{"formula": "gas-phase reaction Se(nPr)Cl → SeCl + nPr", "xc": "a collision-limit estimate on PBE0-D3(BJ)", "remark": "not checked against measurements", "log10 of an upper bound on the high-pressure rate constant in s⁻¹ (200 °C)": -9.2, "log10 of an upper bound on the high-pressure rate constant in s⁻¹ (300 °C)": -4.3, "log10 of an upper bound on the high-pressure rate constant in s⁻¹ (400 °C)": -0.9}
{"formula": "the gas-phase reaction YCp3(PH3) → YCp3 + PH3", "xc": "a collision-limit estimate on ωB97M(2)//PBE0-D3(BJ)", "remark": "not checked against measurements", "log10 of an upper bound on the high-pressure rate constant in s⁻¹ (200 °C)": 12.0, "log10 of an upper bound on the high-pressure rate constant in s⁻¹ (300 °C)": 12.9}